{"compound": "triclinic Cs2SbCl4F2", "space_group": "No. 2", "method": "r²SCAN+rVV10", "energy above the hull (EAH) [meV/atom]": 81, "cohesive energy [eV per atom]": 3.30, "volumetric mass density [g/cm^3]": 3.81, "formation energy E_f calculated with spin–orbit coupling (SOC) [eV per atom]": -2.028}